compound  space group  functional  result
Ti3NiIr2Zn2Al  Amm2  DFT-r2SCAN  spontaneous magnetization 0.017 T; DOS spin polarization at EF -1 %
CrCo2ZnN  P4/mmm  DFT-r2SCAN  spontaneous magnetization 0.88 T; DOS spin polarization at EF 29 %
LiVP₂Se₆  C2  r²SCAN+rVV10  spontaneous magnetization 0.10 T
MnCu4Zn15  P4/mmm  DFT-r2SCAN  spontaneous magnetization 0.14 T; DOS spin polarization at EF -12 %